Calculated properties

When VCr8 (I4/mmm) is calculated with DFT-PBEsol, the near-Fermi-level density of states (DOS, window half-width ≈ 0.2 eV) is 0.587 states/eV per atom. We ran HISS on the (110) face of Ge4La2PdRh (Amm2) (7.7 Å film) and found that its near-Fermi-level density of states (DOS, window half-width ≈ 0.2 eV) is 0.340 states/eV per atom. When a (11-20)-cut slab of AgCu2Ru (about 8 Å thick, with Pt for the outermost Ag) is calculated with DFT (r2SCAN), the near-Fermi-level density of states (DOS, window half-width ≈ 0.2 eV) is 0.739 states/eV per atom. We ran DFT (r2SCAN) on the (001) surface of Nb6Mo5Co (Immm) (6.7 Å film) and found that its near-Fermi-level density of states (DOS, window half-width ≈ 0.2 eV) is 1.036 states/eV per atom, its electron spin polarization in an energy window around E_F is -2.12 % and its largest local magnetic moment (spin contribution) is 1.753 Bohr magnetons. When the (110) surface of Mn2CoSn (F-43m) (4.2 Å film) is calculated with hybrid DFT (HSE06), the near-Fermi-level density of states (DOS, window half-width ≈ 0.2 eV) is 0.332 states/eV per atom, the electron spin polarization in an energy window around E_F is -43.51 % and the largest local magnetic moment (spin contribution) is 4.182 Bohr magnetons. When the (110) surface of MgSc3Pd2 (P4/mmm) (4.7 Å film) is calculated with DFT-PBEsol, the near-Fermi-level density of states (DOS, window half-width ≈ 0.2 eV) is 1.044 states/eV per atom. When FrPbSb (C2/m) is calculated with DFT-PBEsol, the near-Fermi-level density of states (DOS, window half-width ≈ 0.2 eV) is 0.177 states/eV per atom. When TiRu5Si4 (P4/mmm) is calculated with r2SCAN+SOC, the near-Fermi-level density of states (DOS, window half-width ≈ 0.2 eV) is 0.216 states/eV per atom.